Simulation summary

[LC-ωPBE-D3(BJ)/SMD//B3LYP-D4] aqueous In(OH)2(H2O)-AsH2 + HF reaction (In–As cleavage, InAs cluster model), pathway with the entering group first bound to the metal, at 1 M etchant with 6 more explicit waters (remark: this method missed its lab check; includes the metal's uptake of water; the metal may hold too few waters): free energy of the pre-reaction complex with respect to the isolated reactants at 25 °C = -34.8 kJ/mol, Gibbs free energy change from the isolated reactants to the first transition state, which involves hydrogen transfer, at 25 °C = 37.6 kJ/mol, relative Gibbs free energy of INT1 vs. separated reactants (bond intact, no new non-water group on the metal, 25 °C) = 4.3 kJ/mol, ΔG_TS2 relative to the free reactants (In-F bond forming, T = 25 °C) = 16.8 kJ/mol, ΔG of the second intermediate vs. separated reactants (bond intact, new ligand other than H2O on the metal, 25 °C) = -8.9 kJ/mol, free energy at 25 °C of the third activated complex (cleavage of the In-As bond) with the separated reactants taken as zero = 8.8 kJ/mol
[HSE06-D3(BJ)//r²SCAN+rVV10] 4H-SiC(000-1), with one F on each top C atom, etch step (*Si)3CF + HF(g) → (*Si)2CHF + *SiF (HF breaking the C-Si back bond), 0.98 nm² cell (remark: r2SCAN+rVV10 missed its lab check on barriers; on the hexagonally stacked one of this polytype's two terraces; other bonds change too): activation barrier relative to the adsorbed reactants = 3.22 eV, energy of the transition state with respect to the infinitely separated reactants = 3.14 eV, E_a (reverse) = 0.53 eV, effective activation energy E_a,eff (greatest rise from any state to any later state) = 3.22 eV
[HISS] zinc-blende GaAs (space group F-43m), vacancy of As next to interstitial H, net spin 1 μB at charge +1 and 0 μB at charge 0 (remark: one charge is never the lowest (negative U); from an extrapolated curve; such values missed their lab check): ΔE_rel at q = +1, initial geometry q = 0 = 0.87 eV
[RPBE on rescaled r²SCAN geometries] orthorhombic TiSi2 (space group Cmcm), substrate-free layer, 2.93 nm thick, parallel to the (010) plane, 21-atomic-layer slab, Si-terminated on both sides, unrelaxed spacing of 1.99 Å to the subsurface Ti layer: electronic density of states at the Fermi energy, N(E_F) = 0.371 states/(eV atom)
[r²SCAN+rVV10] bulk MnCl2 (space group R-3m), etch reaction MnCl2(s) + 2 HNMe2(g) → Mn(NMe2)2(g) + 2 HCl(g): overall reaction energy, normalized per atom removed = 5.02 eV
[r2SCAN] cubic MgZn7Se8 (space group F-43m), substitutional Ni on the Mg site (Ni_Mg), alloy with ordered site occupancies: nickel Bader net charge at a total defect charge of +1 = 0.71 e, nickel Bader net charge at a total defect charge of 0 = 0.72 e, nickel Bader net charge at a total defect charge of -1 = 0.45 e
[rev-vdW-DF2] Ru(0001) with hcp-site O at one-quarter-monolayer coverage in a (2×2) arrangement, band of the skeletal bend at N bonded to two C and Ti (mixed with the skeletal bend at Ti bonded to three N, two O and three Ru; 2 modes per cell) at the reacting site after the step Ti(NMe2)4 → Ti(NMe2)3* + NMe2*, simulation cell of 1.0 nm² (remark: not checked against measurements; the product may have lower forms): IR intensity per cell with the field normal to the surface = 0.4 km/mol
[r2SCAN] cubic Si (space group Fd-3m), nitrogen on the silicon site at the undissociated screw dislocation, Burgers vector 1/2⟨110⟩, line along ⟨110⟩, core structure: glide set, reconstructed with a double period, one defect per 15.4 Å of line (remark: not checked against measurements): Fermi level above the bulk VBM at which the defect in the bulk changes between charge states +1 and 0 = 0.14 eV, Fermi level above the bulk VBM at which the defect in the bulk changes between charge states 0 and -1 = 0.68 eV
[r²SCAN+rVV10] (101)-oriented alpha-cristobalite SiO2 with 4.9 Q3 Si-OH surface sites per nm², band of the O-C stretch of CH3 bonded to O (mixed with the Hf-O stretch of O bonded to C and Hf; the highest in wavenumber of 3 such; one mode per cell) at the reacting site before the step O-Hf(OMe)3* → O-HfH(OMe)2* + H2C=O (earlier: Hf(OMe)4 monomer binds at O-H and loses OMe as MeOH), simulation cell of 1.6 nm²: mean bond distance of the stretching bonds = 1.398 Å, Cartesian interatomic force constant along the bond = 23.3 eV/Å², share of the assigned vibration in the band = 76 %
[B3LYP-D4/C-PCM] IM2 in aqueous OH⁻/N(CH3)4⁺ cleavage of the Si–O bond of the SiO2 model cluster Si(OH)F2–OSi(OH)3, 3 further explicit waters, etchant at 1 mol/L, its parts already together, associative path; at this point: adduct: Si–O distance to the leaving group = 1.664 Å
[r²SCAN + T-matrix and Boltzmann transport] wurtzite ZnO, interstitial Na atom (Na_i), +1 charge state, 1 × 10²⁰ defects per cm³, excluding phonon scattering by free carriers (remark: this method missed its lab check on dopants that give free carriers; the defect's scattering is probably a little low): mean inverse phonon lifetime at 1.5 THz from defect-induced force-constant changes alone = 2.7 ns⁻¹, mean inverse phonon lifetime at 2 THz from defect-induced force-constant changes alone = 11 ns⁻¹, mean inverse phonon lifetime at 3 THz from defect-induced force-constant changes alone = 61 ns⁻¹, mean inverse phonon lifetime at 4 THz from defect-induced force-constant changes alone = 83 ns⁻¹
[RPBE//rev-vdW-DF2] I-precovered Mo(110) (5.3 I per nm²) with adsorbed CH3CH2I, A = 1.12 nm² (remark: the same calculation in rev-vdW-DF2 missed its lab check on clean surfaces): chemisorption or physisorption energy (negative if bound) = 0.31 eV, shift in adsorption energy vs. the clean surface (positive if weaker) = 0.87 eV
[transition-state theory with Eckart tunneling on ωB97M-V//ωB97X-D3(BJ)] gas-phase reaction SiH2IN(CH3)2 + HI → SiHI2N(CH3)2 + H2 (remark: this method missed its lab check on rates): log10 per-collision reaction probability (HPL, 100 °C) = -22.6, log10 per-collision reaction probability (HPL, 200 °C) = -18.6, log10 per-collision reaction probability (HPL, 300 °C) = -15.9, log10 per-collision reaction probability (HPL, 400 °C) = -14.0
[r2SCAN] amorphous phase of In-Ga-Zn-O with 2:1:1 cation stoichiometry, O atom (bonded to 1 In, 1 Ga and 2 Zn; 3.09 Å from the defect) at an O vacancy (charge 0; the missing O was bonded to 3 In and 1 Zn; nearest metals In at 1.8 Å, Zn at 2.1 Å, In at 2.3 Å, In at 2.3 Å and Ga at 3.3 Å) (remark: such values missed their lab check; a learned potential made the glass): ¹⁷O quadrupole coupling C_Q (eQV_zz/h) = 3.99 MHz, electric field gradient asymmetry parameter = 0.33
[r²SCAN molecular dynamics] Si0.5Ge0.5(100)-2×1 passivated with one chlorine atom per dimer atom, one impact of a neutral 15 eV Ar atom, normal incidence, impact parameter 0.53 Å to Cl (2.0 Å above the top) and 1.22 Å to Ge (at the top), slab at 0 K, depths below the host's highest atom, negative above it (remark: one trajectory, not a mean): distance between the projectile and the closest atom at time 60.1 fs = 2.69 Å, distance between the projectile and the closest atom at time 74.8 fs = 2.58 Å, distance between the projectile and the closest atom at time 92.8 fs = 2.61 Å, distance between the projectile and the closest atom at time 107.8 fs = 2.88 Å, distance between the projectile and the closest atom at time 137.8 fs = 3.70 Å, distance between the projectile and the closest atom at time 152.8 fs = 4.13 Å
[r2SCAN] amorphous In-Zn-O with In:Zn = 2:1, O atom (bonded to 3 In and 1 Zn at 2.01 to 2.26 Å), non-defective cell, melt-quench realization 4 (remark: such values missed their lab check; a learned potential made the glass): ¹⁷O quadrupole coupling C_Q (eQV_zz/h) = 1.20 MHz, electric field gradient asymmetry parameter = 0.73
[HSE06] monoclinic HfO2 (space group P21/c), Nb on Hf's site next to a vacancy of O, charge 0, spin 1/2, on the O site with 4 Hf at a mean 2.20 Å, about C1 symmetry, nucleus: Hf with 7 O at 2.04 to 2.24 Å, 3.56 Å from the atom with the most spin (remark: hardly checked against measurements for such a metal; the isotropic part lacks core polarization): smallest-magnitude principal value of the ¹⁷⁷Hf hyperfine tensor = 8.49 MHz, ¹⁷⁷Hf HFC principal value A_ii (second largest in magnitude) = 9.13 MHz, ¹⁷⁷Hf principal hyperfine coupling constant (largest in magnitude) = 9.95 MHz
[vdW-DF2] CH3COOH(ads) on clean Ni(100), molecular adsorption, coverage 1.04 nm⁻² (remark: the same calculation in r2SCAN+rVV10 missed its lab check): E_slab+ads − E_slab − E_ads,free = -0.24 eV
[r²SCAN+rVV10//rev-vdW-DF2] loss of one H atom from adsorbed N2H4 to the Ir(111) surface, leaving NH2NH* and H*, at a PF3 precoverage of 2.9 per nm², A = 1.03 nm² (remark: the same calculation in rev-vdW-DF2 missed its lab check on clean surfaces' barriers): transition-state energy relative to the adsorbed reactant = 0.83 eV, reverse reaction barrier with respect to separately adsorbed products = 1.12 eV, transition-state destabilization relative to the clean surface, both energies referenced to the gas (positive = less stable) = 0.08 eV
[HSE06 (relaxed in HSE06)] O interstitial in amorphous In-Ga-Zn-O (In:Ga:Zn = 1:4:1), mean over sites, E_F = E_c, versus ½O2 (remark: a learned potential made the glass; not checked against measurements, and a related check on crystals missed): E_f (q = -1) = -0.04 eV
[HSE06 ΔSCF] SiO2 on Si(001) under 1.5% biaxial compression, added O atom (bonded to 2 Si at 1.61 to 1.62 Å with an angle of 157°; 4.1 Å into the amorphous SiO2 from the interface) at interstitial O (charge -1; spin moment 1 μB; 4.1 Å into the amorphous SiO2 from the interface) in a stack (remark: atoms' shifts narrowly missed their lab check; one small model of the interface; the mean of any spin-split line; includes a wider rearrangement of the stack; atoms move off their sites; a lower structure may be missing; not converged with the cell's size): O 1s chemical shift from the average binding energy in the bulk-like region of the amorphous SiO2 in the absence of the defect = -0.57 eV
[HSE06//r²SCAN+rVV10] initially clean GaN(10-10) after adsorption of 2.0 Cl atoms per nm², reaction Cl(g) → Cl(surface), cell area 0.99 nm² (remark: not checked against measurements): coverage-averaged reaction energy, 0 → this coverage = -2.75 eV
[r2SCAN] Cl GB diffusion, Σ5 (001) twist boundary in fcc Cu (remark: this method missed its lab check): relative energy of substitutional Cl, referenced to the most stable Cl state there = 0.04 eV, energy of substitutional Cl paired with an Cu-site vacancy, relative to the lowest-energy Cl state there = 0.00 eV, energy of the Cl interstitial/interstitialcy relative to the lowest-energy Cl configuration there = 0.62 eV
[PBE0-D3(BJ)/SMD//B3LYP-D4] aqueous Si(CH2SiH3)(OH)2-NHSiH3 + H2PO4⁻ reaction (Si–N cleavage, SiCN cluster model), microsolvated by 3 extra waters, 1 mol/L etchant, associative route (remark: this method missed its lab check; ωB97M-V's Si-N barriers are far below those from measured etch rates): Gibbs free energy barrier at 25 °C (largest rise from the reactants or any preceding minimum) = 58.5 kJ/mol, log10 of the reaction rate per bond in 1/s from the Eyring equation at 25 °C with 1 M etchant = 2.5
[r²SCAN+rVV10//rev-vdW-DF2] reaction Rh(cod)(Cp)* → Rh(cyclo[CCHCHCHCH])(cod)* + H* on Rh(111) precovered with 7.6 O per nm², 1.57 nm² cell, cod: 1,5-cyclooctadiene (remark: the same calculation in rev-vdW-DF2 missed its lab check on clean surfaces' barriers; the layer has a lower arrangement that the search missed; the layer rearranges into a higher form than its reference, and a lower one may exist; the search may have missed a lower arrangement of the layer; the slab's lower magnetic state isn't used): transition-state destabilization relative to the clean surface, both energies referenced to the gas (positive = less stable) = 0.29 eV
[PBEsol] Zr at the Σ3 (112)[1-10] symmetric tilt grain boundary in fcc Al, one solute atom per 0.78 nm² (remark: only its sign in r2SCAN was checked against measurements; may depend on the cell's size): Δ(2γ_int) per solute atom in the Rice-Wang model, solute at its most stable site on either fracture surface (negative = embrittling) = 0.76 eV
[RPBE ΔSCF on r²SCAN+rVV10 geometries] CoSi2(111) (bare, Si-Co-Si termination), C atom (bonded to 3 H and N; one of 8 alike) of intact adsorbed Ti(NMe2)4, surface coverage 0.91 nm⁻² (remark: not checked against measurements): core-level C 1s binding-energy shift (relative to C bonded to 3 H and N in gaseous Ti(NMe2)4, a mean over 8 such atoms, after adding the adsorbate-free surface's work function) = -0.31 eV
[HSE06 on r²SCAN geometries] amorphous phase of In-Ga-Zn-O with 10:1:1 cation stoichiometry, O atom (bonded to 4 In at 2.17 to 2.40 Å), non-defective cell, melt-quench realization 7 (remark: such values missed their lab check; a learned potential made the glass): ¹⁷O quadrupole coupling C_Q (eQV_zz/h) = 1.63 MHz
[r²SCAN on r²SCAN+rVV10 geometries] unsupported (-101) nanosheet comprising 8 cationic layers of m-ZrO2 (P21/c), 3 NH3 adsorbed on each surface per 35 Å² cell (remark: not checked against measurements; sensitive to the arrangement of H): magnitude of the vacuum-level step across the film = 0.00 eV
[PBEsol on r²SCAN geometries] cubic ZrC (space group Fm-3m), Re solute, chemical-potential range limited by precipitation of the pure elements or by vacancies forming spontaneously, without other compounds as competing phases (remark: the same calculation in r2SCAN missed its lab check; this route is in doubt): equilibrium activation energy Q for diffusion via Zr vacancies in the Zr-rich limit, measured from its lowest-energy site = 11.33 eV, C-rich equilibrium activation enthalpy of diffusion via V_Zr, with its most stable site as the zero of energy = 10.36 eV
[BEEF-vdW on rev-vdW-DF2 geometries] bare (010) facet of the β polymorph of Ga2O3, ordered monolayer of the thiol C12H26S (R-SH → RS* + H*, R = dodecyl, H* on a surface anion) (remark: not checked against measurements; the uncoated surface has a lower, rebuilt form; a small difference, which magnifies errors): energy change per molecule added on taking the packing density from 1.46 to 2.91 per nm² (negative if energy is released) = -2.2 eV
[optB88-vdW//rev-vdW-DF2] reaction Cu(hfac)(vtms)* → Cu(hfac)* + vtms* on Al/Cu-terminated η2-CuAl(001) (axes b < c < a), hfac: hexafluoroacetylacetonate, vtms: vinyltrimethylsilane, SiC5H12 (remark: this method puts whole depositions too far uphill): reaction energy at infinite separation of the adsorbed species = -0.65 eV